Q: What does vdW-DF-cx give for ordered W0.5Mo0.5CoAl2 in Pmm2, orthorhombic ((001) in-plane biaxial strain of +0.5%) (remark: not the ground state)?
A: The electronic density of states near the Fermi level (within about 0.2 eV) is 0.847 states/eV per atom, the spin polarization near E_F is 4.76 % and the largest local spin magnetic moment μ_spin is 0.631 Bohr magnetons.

Q: What does DFT (PBEsol) give for ordered Sn0.125Si0.875C in Pm, monoclinic?
A: The volume is 11 Å³/atom.